Computed values

Q: What does r²SCAN+rVV10 give for Ca₂YN₂ (No. 166)?
A: The energy of formation is -1.36 eV/atom.

Task: estimate the PBEsol result for LaTe2S (Cmcm).
Answer: energy of formation -1.32 eV/atom

Task: estimate the r2SCAN result for Pb₄MgSeS₄ (No. 87).
Answer: theoretical least direct gap 1.50 eV and theoretical band gap with spin-orbit coupling 0.93 eV

Task: estimate the r2SCAN result for Be2Si8C9 (P3m1).
Answer: density 3.10 g/cm³, energy above competing phases 74 meV/atom and cohesive energy 6.20 eV/atom

Q: What does PBEsol give for ScZr4B4C3 (P-3m1)?
A: The bulk modulus is 223 GPa.

Q: What does r2SCAN give for the (312) surface of TiW7 (P4/mmm)?
A: The surface energy is 3.66 J/m2.

Q: What does strained cells' levels (r²SCAN, without spin-orbit coupling) give for InRhS₃ (No. 141) (temperature: 600, bands: hse06, carriers: electrons, doping: 19)?
A: The electrons' deformation potential is 4.0 eV.

Task: estimate the r²SCAN0 result for K₂Hf₃O₆(O₂) (No. 59) (remark: without LO-TO splitting).
Answer: top optical phonon 993 cm-1

Task: estimate the HSE06 result for PbGeTe2 (R3m).
Answer: theoretical least direct gap 0.97 eV

Q: What does HSE06 give for Sc2Ni2SnTe (P-4m2)?
A: The theoretical band gap is 0.19 eV.

Q: What does r2SCAN give for Al2TeO6 (P-31m)?
A: The shear modulus is 178 GPa and the Young's modulus is 431 GPa.

Q: What does r²SCAN+rVV10 give for ThTc₃C (No. 221)?
A: The shear modulus is 106 GPa and the Young's modulus is 276 GPa.